DFT results

aminated m-HfO2(001) (3.8 μ-NH2 and 3.8 μ-OH per nm²), MoO2Cl2 adsorbed on a full inhibitor layer of aniline (bound by aniline + NH2* → C6H6N* + NH3; 3.8 per nm²), less one molecule per cell,, supercell area 1.06 nm², p_gas = 10 Pa by transition-state theory on optB88-vdW//r2SCAN+rVV10 (remark: not checked against measurements; the slab has a lower form; with estimated vibrations) => common logarithm of the fraction of sites occupied by the intact molecule at equilibrium at 400 °C, disregarding reactions -4.2